Computed values

At the r²SCAN with HSE06's shift level, a-Sb0.4Se0.38Si0.22 (remark: a learned potential made the glass) shows a real part of the refractive index at 1550 nm of 3.837. At the r²SCAN with HSE06's shift level, a-Sb0.58S0.28Se0.09Ge0.05 (remark: a learned potential made the glass) shows a real part of the refractive index at 1550 nm of 4.540. At the r²SCAN with HSE06's shift level, a-Te0.4Ge0.32Se0.28 (remark: a learned potential made the glass) shows a real part of the refractive index at 1550 nm of 3.565. At the r²SCAN with HSE06's shift level, a-S0.32Se0.26Sb0.22As0.2 (remark: a learned potential made the glass) shows a real part of the refractive index at 1550 nm of 2.939. At the r²SCAN with HSE06's shift level, a-Ge0.39Te0.37Se0.24 (remark: a learned potential made the glass) shows a real part of the refractive index at 1550 nm of 3.791. At the r²SCAN with HSE06's shift level, amorphous Ge29Sb24Se37Te10 (remark: a learned potential made the glass) shows a real part of the refractive index at 1550 nm of 4.113. According to r²SCAN with HSE06's shift, a-Se0.45Ge0.37In0.18 (remark: a learned potential made the glass) has a real part of the refractive index at 1550 nm of 3.793. According to r²SCAN with HSE06's shift, amorphous Ge35As26Se39 (remark: a learned potential made the glass) has a real part of the refractive index at 1550 nm of 3.436.